InAsS3 (Pnma) was studied in r²SCAN+rVV10, where its formation energy from the elements equals -0.43 eV/atom.

BaReH9 (P63/mmc) was studied in DFT (r2SCAN), where its formation energy from the elements equals -0.35 eV/atom.

Experiment gives Ga2Te3 (F-43m) a formation enthalpy of -199 kJ/mol (298 K, calorimetry). Ga2Te3 (Imm2) was studied in r²SCAN+rVV10, where its formation energy from the elements equals -0.37 eV/atom.

CdSiN2 (I-42d) was studied in DFT (r2SCAN), where its formation energy from the elements equals -0.73 eV/atom.

FeTi4(PO4)6 (P-1) was studied in r²SCAN+U, where its formation energy from the elements equals -2.76 eV/atom.

In experiments on P2TeO7 (phase not stated), the formation enthalpy is -1925.9 kJ/mol (298 K). P2TeO7 (P-1) was studied in DFT (r2SCAN), where its formation energy from the elements equals -1.91 eV/atom.

CoPSe (Pbca) was studied in DFT (r2SCAN), where its formation energy from the elements equals -0.48 eV/atom.

Within r²SCAN+rVV10, Hg2CdSeS2 (Cmc21) is found to have a formation energy from the elements of -0.38 eV/atom.

Within r²SCAN+rVV10, Sr5CaS6 (C2/m) is found to have a formation energy from the elements of -2.48 eV/atom.

SmTe2 (P4/nmm) was studied in r²SCAN+rVV10, where its formation energy from the elements equals -1.46 eV/atom.

Within DFT (r2SCAN), LiHgPO4 (P-421m) is found to have a formation energy from the elements of -1.94 eV/atom.

Within r²SCAN+U, BiCrO3 (Pnma) is found to have a formation energy from the elements of -1.85 eV/atom.

Sr6NiRu2O12 (C2/m) was studied in r²SCAN+U, where its formation energy from the elements equals -2.46 eV/atom.

Within DFT (r2SCAN), SrPtF6 (P-31c) is found to have a formation energy from the elements of -2.60 eV/atom.

Experimentally, Mg3P2 (Ia-3) has a formation enthalpy of -464.42 kJ/mol (298 K). Within DFT (r2SCAN), cubic Mg3P2 is found to have a formation energy from the elements of -0.82 eV/atom.

Within r²SCAN+U, farringtonite-type Co3(PO4)2 (P21/c) is found to have a formation energy from the elements of -2.04 eV/atom.